Crystal & System & Method & Remark & Br-Br distance at the transition state (a bond that the reaction breaks) [Å] & Lower bound on the transition state's imaginary frequency [cm-1] \\
\hline
clean InP(110) slab & etch step Br2(g) → Br (on 1 In) + Br (on 1 P) (Br2 breaking its Br-Br bond), periodic surface cell, 1.47 nm² in area & r2SCAN+rVV10 & the saddle may be that of another motion & 2.46 & 57 \\